First-principles data

Task: estimate the r2SCAN+rVV10 result for a Ni2AgIn2(0001) slab (space group P-3m1, trigonal) (t_film = 10.4 Å).
Answer: D(E) averaged from about 0.2 eV below to about 0.2 eV above EF 0.576 states/eV per atom

Q: What does HSE12 give for a HfTi3C2N2(11-20) slab (space group R3m, rhombohedral) (t_film = 4.6 Å)?
A: The D(E) averaged from about 0.2 eV below to about 0.2 eV above EF is 0.190 states/eV per atom.

Task: estimate the DFT-LDA result for SrNiSi2 (space group R-3m, rhombohedral).
Answer: D(E) averaged from about 0.2 eV below to about 0.2 eV above EF 0.321 states/eV per atom and mean Fermi velocity ⟨vF⟩ 6.302 10⁵ m/s

Q: What does GGA-PBEsol give for a CoNi3(11-20) slab (space group R-3m, rhombohedral) (t_film = 4.9 Å)?
A: The D(E) averaged from about 0.2 eV below to about 0.2 eV above EF is 1.588 states/eV per atom, the spin polarization P close to the Fermi level is -78.07 % and the maximum local spin moment is 1.936 μ_B.

Q: What does GGA-PBEsol give for Ru3Ir2Co (space group P-3m1, trigonal)?
A: The D(E) averaged from about 0.2 eV below to about 0.2 eV above EF is 1.058 states/eV per atom, the spin polarization P close to the Fermi level is -7.45 % and the maximum local spin moment is 1.279 μ_B.

Q: What does GGA-PBEsol give for the (110) facet of tungsten diphosphide (WP2) (space group C2/m, monoclinic) (t_film = 8.7 Å)?
A: The D(E) averaged from about 0.2 eV below to about 0.2 eV above EF is 0.478 states/eV per atom.

Task: estimate the HSE06 hybrid DFT result for a CaNiSi2(11-20) slab (space group P63/mmc, hexagonal) (t_film = 3.8 Å).
Answer: D(E) averaged from about 0.2 eV below to about 0.2 eV above EF 0.388 states/eV per atom

Q: What does r2SCAN+rVV10 give for a two-dimensional (2D) nanosheet of TaMoS2Se2 (space group Pmc21, orthorhombic) (2L)?
A: The D(E) averaged from about 0.2 eV below to about 0.2 eV above EF is 0.459 states/eV per atom.

Task: estimate the HSE12 result for an YScAgCu(110) slab (space group F-43m, cubic) (t_film = 7.2 Å).
Answer: D(E) averaged from about 0.2 eV below to about 0.2 eV above EF 0.592 states/eV per atom

Q: What does GGA-PBEsol give for a CoTi2S4(010) slab (space group C2/m, monoclinic) (t_film = 6.6 Å)?
A: The D(E) averaged from about 0.2 eV below to about 0.2 eV above EF is 0.584 states/eV per atom.

Q: What does r2SCAN meta-GGA give for a (001) film of MoNi2 (about 11 Å thick, with Pt for the outermost Ni)?
A: The D(E) averaged from about 0.2 eV below to about 0.2 eV above EF is 0.791 states/eV per atom.

Task: estimate the GGA-PBEsol result for a SrMg2SnSi(100) slab (space group I4mm, tetragonal) (t_film = 4.6 Å).
Answer: D(E) averaged from about 0.2 eV below to about 0.2 eV above EF 0.403 states/eV per atom